Within DFT-LDA, InCu2ScO4 (#12) is found to have an enthalpy of formation of -1.94 eV/atom.
Nb2ScLiO6 (#123) was studied in MACE-MPA-0 (machine-learned potential), where its enthalpy of formation equals -2.46 eV/atom.
Ga2BiLuO6 (#164) was studied in GGA-PBEsol, where its enthalpy of formation equals -2.21 eV/atom.
Ga7P6As (#44) was studied in MACE-MPA-0 (machine-learned potential), where its enthalpy of formation equals -0.42 eV/atom.